DFT results

formula & space group & system & theory & remark & result \\
\hline
fluorinated monoclinic HfO2(-111), with 18.3 F per nm² & - & reaction Hf(CH3CN)* + CH3CN(g) → Hf(CH3CN)2* at a top Hf atom (originally bonded to 6 F; already out on the surface, 6.3 Å from its lattice site), in a rebuilt form of the surface, 1.31 nm² cell & RPBE//r2SCAN+rVV10 & not checked against measurements; the surface has many rebuilt forms, and lower ones may exist; the surface is metastable, as it has a lower form & reaction energy of the ligand's uptake -1.03 eV \\
bare monoclinic HfO2(-111) & - & O atom (in C11H10Co2O5; bonded to C, and to Hf of the surface; one of 2 alike) of the adsorbed product of the step CCTBA → CO* + C11H10Co2O5* (CCTBA dissociates at its Co-C bond), coverage 0.76 per nm² & r2SCAN ΔSCF on r2SCAN+rVV10 geometries & its lab check passed, but had no case like this; the product may have lower forms & initial-state contribution to the substrate-referenced oxygen 1s binding-energy shift 2.98 eV \\
one Ga atom on free-standing monolayer InSe with one Se vacancy in the upper face & - & - & rev-vdW-DF2 on r2SCAN+rVV10 geometries & not checked against measurements; a lower state that displaces an atom of the sheet isn't counted & activation energy for penetration of the sheet from its lowest-energy site 1.34 eV \\
hydroxylated monoclinic ZrO2(001), with 7.5 bridging OH per nm², after replacing 1.9 OH per nm² by Cl & - & 1.07 nm² cell & r2SCAN+rVV10 & - & mean QTAIM (Bader) atomic charge in the starting surface, surface Zr subsequently bonded to 1 added Cl 2.66 e; mean Bader charge of surface Zr bonded to 1 added Cl, after modification 2.63 e; average initial length of the Zr–O back bonds left unbroken by the modification, for surface Zr atoms that bond to 1 added Cl 2.139 Å; mean bond distance from surface Zr carrying 1 added Cl to its back-bonded O neighbours, intact bonds, after modification 2.130 Å \\
H-covered Ge(110) & - & reaction GeCl4(g) + H* → GeCl3* + HCl(g) (exchange with a surface group; the two bonds swap partners) at a surface Ge atom, 1.36 nm² cell & r2SCAN+rVV10 & - & bond distance of the new Ge-Ge bond in the product state 2.47 Å \\
amorphous In-Ga-O with In:Ga = 2:1 & - & O atom (bonded to 3 In and 1 Ga; 3.55 Å from the defect) at an O vacancy holding one H (charge -1; as H on metal; the missing O was bonded to 4 In; nearest metals In at 2.0 Å, In at 2.2 Å, In at 2.4 Å, In at 2.6 Å and Ga at 3.4 Å) & LAK on r2SCAN geometries & such values missed their lab check; a learned potential made the glass; it may ionize in a larger cell; metals trap two of the electrons, and in HSE06 such forms are almost never as stable as charge +1; includes a lasting rearrangement of the glass & ¹⁷O QCC (C_Q) 2.25 MHz \\
WC & P-6m2 & dissolved Ta, rich limits set by the pure elements or spontaneous vacancies, ignoring other compounds & PBEsol on r2SCAN geometries & not checked against measurements; this route is in doubt & Q$_{int}$ (equilibrium, W-rich, from the most stable site) 15.23 eV; Q$_{int}$ (equilibrium, C-rich, from the most stable site) 15.72 eV \\
Zn/GaS monolayer with one upper-face S monovacancy (one Zn atom, no substrate) & - & - & rev-vdW-DF2 on r2SCAN+rVV10 geometries & the same calculation in r2SCAN+rVV10 missed its lab check; may not be converged; a lower state that displaces an atom of the sheet isn't counted & E$_{sheet}$ + E$_{free}$ atom − E$_{sheet}$+atom at the most stable site -0.34 eV; energy relative to an adatom on the pristine sheet at its deepest site 0.45 eV \\
In–As oxidation by H$_2$O$_2$(aq) in InAs modeled as the In(OH)$_2$(H$_2$O)-AsH$_2$ cluster & - & 6 further explicit waters, etchant at 1 mol/L, multistep oxidation & ωB97M-V/SMD//B3LYP-D4 & this method missed its lab check; probably too high, as this functional overestimates saddles with a long O-O bond; the metal has fewer neighbors than in many solids, so may react far more easily than its film; the metal may hold too few waters; ωB97M-V's barriers on metals are below measured ones & electronic part (gas phase) of the Gibbs activation barrier at 25 °C 123.5 kJ/mol; ΔΔG‡_solv (continuum model, 25 °C) -0.2 kJ/mol; zero-point energy contribution to the Gibbs free energy of activation at 25 °C -4.2 kJ/mol; thermal enthalpy contribution to the Gibbs free energy of activation at 25 °C -1.2 kJ/mol; contribution of the entropy of activation to ΔG‡ at 25 °C (−TΔS‡) 4.5 kJ/mol \\
missing O atom near the interface of SiO$_2$ with 4H-SiC(11$\bar{2}$0) & - & 1.2 Å into the amorphous SiO2 from interface 1, total charge 0, reaction: Si-Si + H2 → Si-H + H-Si & HSE06 + transition-state theory with a kT/h prefactor & one path at one site in one model; not checked against measurements & log10(k$_{forward}$ [s⁻¹]), ZPE included, at 125 °C -7.8; log10(k$_{forward}$ [s⁻¹]), ZPE included, at 400 °C 0.9; log10(k$_{reverse}$ [s⁻¹]) at 125 °C, incl. ZPE -13.6; log10(k$_{reverse}$ [s⁻¹]) at 400 °C, incl. ZPE -2.5 \\
additional Br atom in a-TiSi & - & in one cell, at the highest saddle of the easiest endless path, with nearby atoms Ti 2.40, Ti 2.42, Ti 2.47, Ti 2.68, Ti 3.00 Å away, without zero-point energy & r2SCAN & not checked against measurements; a saddle's energy may be too low, if the glass itself settled; for H in metallic glasses such barriers are mostly above the measured ones; a learned potential made the glass & permeation activation energy (per atom, referenced to gas-phase Br$_2$) 3.78 eV \\
AbC/CbA-stacked HfSSe over HfS$_2$ (Se, Hf and S planes from the bottom up) & - & sites lettered from the bottom, anions in capitals, strained to a common lattice & optB86b-vdW & not checked against measurements & electrostatic potential difference (vacuum above minus vacuum below) 38.2 mV \\
reaction Ni(dmap)2* → Ni(CH3N(CH3)CH2C(CH3)O)(dmap)* + H* on Ni/Si-terminated NiSi(010) (axes b < a < c) & - & dmap: 1-dimethylamino-2-propoxide & optB88-vdW//rev-vdW-DF2 & this method puts whole depositions too far uphill & reaction energy for separately adsorbed reactants and products -0.17 eV \\
SnF$_4$ surface with (001) orientation & - & ligand transfer F* + Hhfac → hfac* + HF, which hands hfac to a top Sn atom (originally bonded to 6 F), 1.65 nm² cell & r2SCAN+rVV10 & this method missed its lab check on barriers; a higher saddle may lie on the way; a more strongly bound state lies off this path & E$_a$,overall (largest rise from any state to a later one, incl. desorption) 0.68 eV \\
bare a-Al$_2$O$_3$ surface & - & B atom (in BCl2; bonded to 2 Cl, and to 2 O of the surface) of reacted BCl3 (split into BCl2 (on Al and O) and Cl (on Al)), coverage 0.90 per nm² & HSE06 ΔSCF on r2SCAN+rVV10 geometries & its lab check passed, but had no case like this; one small patch, and a learned potential made the glass; other products may be lower & binding energy E$_b$ of the boron 1s level with respect to the vacuum level of the surface without adsorbates (calibrated to one measured line) 199.21 eV \\
silicon–silicon bond cleavage of SiH$_3$–SiH$_3$ by F⁻ in water, modelling silicon & - & no further explicit waters, etchant at 1 mol/L, associative path & r2SCAN-D4/SMD//B3LYP-D4 & this method missed its lab check; the change with temperature is unreliable; rough, as its top isn't a saddle; with so few waters the barrier may be far off & log10 of the per-bond transition state theory rate in s⁻¹ at 80 °C in 1 M etchant 6.8 \\
InGaZnO$_4$ (amorphous, low density, 5.53 g/cm³) & - & hydroxyl's O at interstitial H (charge +1) & HSE06 ΔSCF on r2SCAN geometries & a learned potential made the glass; some sites aren't minima in HSE06; some sites include a lasting rearrangement of the glass & 1σ spread of the O 1s core-level binding-energy shift over 37 sites 0.46 eV \\
bare Ru(0001) & - & band of the scissor of CH2 bonded to three Ru (one mode per cell) at the reacting site after the step Me* → CH2* + H* (earlier: Me is adsorbed alone), 1.0 nm² cell & rev-vdW-DF2 & not checked against measurements; the product may have lower forms & infrared intensity I$_⊥$ (per cell, field perpendicular to the surface plane) 4.2 km/mol \\
clean Si(111)-2 × 2 bearing adatoms & - & band of the antisymmetric deformation of SiH3 bonded to Si (4 modes per cell) at the reacting site after the step Si2H6(g) → SiH3* + SiH3* (at an adatom and the nearest rest atom (bare Si and bare Si)), 1.5 nm² cell & r2SCAN+rVV10 & not checked against measurements; the product may have lower forms & infrared intensity I$_⊥$ (per cell, field perpendicular to the surface plane) 0.7 km/mol \\
magnesium and molybdenum co-doped ZrO$_2$, antipolar orthorhombic phase (Pbca), at 6.25% and 6.25% of cation sites, respectively & - & stress-free, one quasi-random Zr28Mg2Mo2O64 cell & r2SCAN+rVV10 & - & effective coordination number of O 3.3; d$_{mean}$(O), bond length 2.123 Å \\
diffusion of the interstitial H along the coincidence interface of Si-terminated NiSi2(111) with Ti-terminated TiN(111) & - & matched at 7:12 surface cells, rotated by 10.9°, TiN strained by -2.8% and -2.8% & r2SCAN & this method missed its lab check; an idealized interface & [$\bar{1}$01] migration barrier 1.12 eV; [1$\bar{2}$1] migration barrier 1.12 eV; lowest activation energy for migration along the boundary minus that in the bulk 0.84 eV; migration barrier in the easiest direction minus the bulk's, plus the segregation energy -1.22 eV \\
lone C ad-atom on Au(111) & - & - & PBEsol & the same calculation in r2SCAN+rVV10 missed its lab check on barriers & adatom migration barrier for hopping in the most favourable direction 0.561 eV \\
AlN & - & complex formed by a Si atom occupying an Al lattice site and an O atom occupying a N lattice site, charge +1, spin 1/2, about Cs symmetry, nucleus: N with 1 Si at 1.78 Å and 3 Al at 1.92 to 1.95 Å, 1.78 Å from the atom with the most spin, mean of 2 alike & HSE06 & this charge is never the stable one & isotropic part of the nitrogen-14 hyperfine tensor 22.8 MHz; nitrogen-14 anisotropic hyperfine parameter (A∥ − a)/2 2.86 MHz; ¹⁴N quadrupole coupling constant e²qQ/h 1.03 MHz; quadrupolar asymmetry parameter η$_Q$ 0.17; ∫(ρ↑ − ρ↓) dV over the atom's Voronoi cell 0.060 electrons; site-projected net spin of s character (PAW sphere) 0.007 electrons \\
Cu(hfac)(vtms) adsorbed on Al/Cu-terminated η2-CuAl(001) (axes b < c < a) & - & hfac: hexafluoroacetylacetonate, vtms: vinyltrimethylsilane, SiC5H12 & rev-vdW-DF2 & - & d$_{max}$(C-Si) within the adsorbate 1.91 Å; d(Cu–O) in the adsorbate 2.14 Å; d$_{max}$(O-C) within the adsorbate 1.41 Å; d$_{max}$(C-F) within the adsorbate 1.37 Å \\
Ti at the (114)[1$\bar{1}$0] Σ9 STGB of fcc Ir & - & substituting for Ir, 0.8 solute atoms per nm² & PBEsol + SOC + Landauer transport & the same calculation in r2SCAN missed its lab check on pure metals' clean boundaries; a lower structure may exist; may not be converged & solute-induced increase in specific grain boundary resistance 0.037 fΩ m²; RA 0.622 fΩ m²; mean electron reflectance 54.7 %; Landauer–Büttiker conductance per unit area 0.8803 ×10¹⁵ S/m² \\
9-cation-layer (11$\bar{2}$0) free-standing slab of La$_2$O$_3$ in the hexagonal P-3m1 phase & - & indexed on a 3.9 × 3.9 × 6.1 Å cell, bare & HSE06 on r2SCAN+rVV10 geometries & not checked against measurements; the k-mesh can miss a band edge & mean electron affinity χ of the two faces, referenced to the bulk conduction band minimum -0.41 eV \\
a-In–Ga–Zn–O with cation ratio In:Ga:Zn = 1:3:6 & - & Zn atom (bonded to 4 O; 3.81 Å from the defect) at an O vacancy (charge +2; the missing O was bonded to 2 Ga and 1 Zn; nearest metals Ga at 2.0 Å, Zn at 2.5 Å, Zn at 3.1 Å, Ga at 3.2 Å and Zn at 3.4 Å) & LAK on r2SCAN geometries & such values missed their lab check; a learned potential made the glass; includes a lasting rearrangement of the glass & ⁶⁷Zn quadrupolar coupling constant C_Q -21.9 MHz \\
the reaction SiHI3* → SiI3* + H* on Si-terminated HfSi(210) (axes b < c < a) & - & - & rev-vdW-DF2 & this method missed its lab check; an adsorbate has partly split; it probably has a faster way to split; only an estimate, as no saddle converged; further bonds break past the saddle & forward activation barrier from the adsorbed reactant 0.88 eV \\
oxidation of the Si-Ge bond of SiH(GeH$_3$)$_2$-GeH$_3$, a molecular model of SiGe, by CH₃C(O)OOH with HF in aqueous solution & - & 3 further explicit waters, etchant at 1 mol/L, its parts already together, one-step oxidation & ωB97M-V/SMD//B3LYP-D4 & this method missed its lab check; ωB97M-V's barriers for Ge and SiGe are far above those from measured etch rates & electronic part (gas phase) of the Gibbs activation barrier at 25 °C 80.5 kJ/mol; ΔΔG‡_solv (continuum model, 25 °C) -11.3 kJ/mol; zero-point energy contribution to the Gibbs free energy of activation at 25 °C -2.4 kJ/mol; thermal enthalpy contribution to the Gibbs free energy of activation at 25 °C 2.2 kJ/mol; contribution of the entropy of activation to ΔG‡ at 25 °C (−TΔS‡) 52.6 kJ/mol \\
HfO$_2$ in the tetragonal P42/nmc phase with 3.12% barium and 3.12% molybdenum substitution on the cation sublattice & - & stress-free, one quasi-random Hf30BaMoO64 cell & r2SCAN+rVV10 & - & Bader charge of Ba (average) 1.53 e; Bader charge of Hf (average) 2.73 e; Bader charge of Mo (average) 2.80 e; Bader charge of O (average) -1.35 e \\
a-In–Ga–Zn–O with cation ratio In:Ga:Zn = 3:1:1 & - & O atom (neighbours Ga at 1.90 Å (which has 4 O), In at 2.15 Å (5 O), In at 2.32 Å (6 O), In at 2.32 Å (6 O); 2.04 Å from the defect) at an O vacancy (charge +2; the missing O was bonded to 2 In and 1 Ga; nearest metals Ga at 1.8 Å, In at 2.0 Å, In at 2.5 Å, In at 3.4 Å and Zn at 3.5 Å), 1 eV broadening, energy scale calibrated to ZnO's measured peak & r2SCAN with half a core hole & not checked against measurements; a learned potential made the glass; includes a lasting rearrangement of the glass & O K-edge absorption cross section at the 1st of 3 peaks 1.33 Mb; O K-edge absorption cross section at the 2nd of 3 peaks 0.83 Mb; oxygen K-edge X-ray absorption cross section at peak 3 of 3 0.91 Mb \\
PTa & #109 & free-standing 2.85 nm thick (001) film, 20 atomic layers, unlike faces with the top one Ta-terminated & r2SCAN & magnetic here, unlike the bulk, perhaps spuriously; functionals differ widely on its moments & DOS at E$_F$ 0.218 states/(eV atom) \\